## Ag6SnSb (P4/mmm)
WC results
remark: doubtful
N(E) within ~0.4 eV of EF: 0.274 states/eV per atom

## TaNb2Ru3GeSi2 (Amm2)
optB88-vdW results
remark: doubtful: it includes the strain energy of another functional's geometry
formation energy per atom: -0.47 eV per atom

## Pd4Ni3Cu3Rh2 (I4/mmm)
PET-OMat-S (machine-learned potential) results
average volume per atom: 13.2 Å³/atom

## Rh2O3 (dirhodium trioxide) (Pbcn), (100) facet, slab thickness = 3.6 Å
HSE06 results
calculated direct band gap: 1.827 eV
lab value: bulk Rh2O3 (III, Pbca): band gap 1.2 eV